F7In3Se, 2D sheet | LDA (remark: doubtful) | electron affinity 4.86 eV
La2NiCuSi4 in Amm2, neutral Cu-on-Si antisite (site 1 of 4), 32-atom cell, from the pure elements | GGA-PBEsol | formation energy 1.26 eV
triclinic PSbSnSr2 in P-1 | HSE | lattice constant a 4.438 Å | lattice constant b 7.106 Å | lattice constant c 11.12 Å
monoclinic intermetallic V9Ir in C2/m | GGA-PBEsol | volume 12.9 Å³/atom
tetragonal ScCu4P2 (scandium copper phosphide) in P4_2/mnm | GGA-PBEsol | density of states within about 0.4 eV of the Fermi level 0.264 states/eV per atom
monoclinic VNbO4 (vanadium niobium oxide) in C2/m, (110) face, 11.0 Å thin film | r²SCAN+D3(BJ)-ATM | largest spin moment on one atom 1.590 μB
tetragonal LaRuPdSi2 (lanthanum ruthenium palladium silicide) in I-4m2, (100) face, 12.3 Å thin film | HSE (remark: doubtful: it includes the strain energy of another functional's geometry) | surface energy 1.69 J/m2
rhombohedral RbIrTe2 (rubidium iridium telluride) in R-3m, (11-20) face, 10.3 Å thin film | HSE (remark: doubtful: it includes the strain energy of another functional's geometry) | surface energy 0.56 J/m2
monoclinic Cu3In2Pd3SbSn in Pm | PBEsol+DMFT | largest lasting moment of a d shell in the paramagnet 0.009 μB | largest instantaneous moment of a d shell 0.680 μB | mass enhancement of the quasiparticles 1.008
tetragonal CN2NbTi2 in I4mm, (100) face, 9.1 Å thin film | BLYP | work function 2.75 eV
tetragonal intermetallic PtNi4CuAl6 in P4mm, neutral nickel vacancy (VNi) (site 1 of 4), 24 atoms per supercell, pure elements as reference | MACE-MPA-0 (machine-learned potential) | formation energy 1.19 eV
orthorhombic intermetallic HfCoAl2 in Cmcm | GGA-PBEsol | elastic Debye temperature 417.9 K
Sn2S3Te in P3m1, Br substituting for S (site 3 of 6), 1 in 18 | r²SCAN+D3(BJ) | density of states within about 0.4 eV of the Fermi level 0.277 states/eV per atom
tetragonal CoIrPt2Si2 (cobalt iridium platinum silicide) in P-4m2 | HSE | density of states within about 0.4 eV of the Fermi level 0.368 states/eV per atom
rhombohedral GeSSc2 in R-3m, arsenic atom occupying a sulfur lattice site (AsS), 1/7 substitution | r²SCAN+rVV10 | density of states within about 0.4 eV of the Fermi level 0.300 states/eV per atom
Zr3Fe2Cu in P4/mmm, (101) surface, 8.9 Å film | GGA-PBEsol | surface energy 2.31 J/m2